At the r2SCAN+rVV10 level, the reaction O-H* + Ti(OMe)4 → O-Ti(OMe)3* + MeOH (first ligand exchange) on α-cristobalite SiO2(101) surface with 4.9 single silanol groups/nm² (1.63 nm² supercell) (remark: this method missed its lab check on barriers) shows a transition-state energy above the adsorbed reactants of 0.02 eV, a barrier height measured from the separated reactants of -1.15 eV, a back-reaction barrier from the surface-bound products of 0.49 eV and a maximum rise in energy from any state to a later one on the full reaction and desorption profile of 0.89 eV.